CdHgTe2 (Cm) / r2SCAN+rVV10 and r2SCAN (remark: signs depend on the cell's orientation) / piezoelectric stress coefficient e31 0.04 C/m² / piezoelectric stress coefficient e32 -0.09 C/m² / piezoelectric stress coefficient e33 0.05 C/m² / piezoelectric stress coefficient e35 -0.05 C/m²